NbMoN₂ (P-31m) | HSE12 (remark: doubtful: it includes the strain energy of another functional's geometry) | mixing enthalpy with respect to P63/mmc MoN and P63/mmc NbN -14.54 meV per atom
NbMo₂N₃ (P6₃22) | HSE12 (remark: doubtful: it includes the strain energy of another functional's geometry) | mixing enthalpy with respect to P63/mmc MoN and P63/mmc NbN -8.464 meV per atom